Simulation summary

When the vacancy–Cl complex (V_{S}–Cl_{S}) in zinc-blende ZnS (space group F-43m, cubic) (in its lowest form at each charge) is calculated with HSE06 hybrid DFT (remark: it may have changed its form; not checked against measurements), the ΔEf (q = +1, EF = E_VBM) at a hydrostatic volume change ΔV/V0 = +1.5% is 3 meV.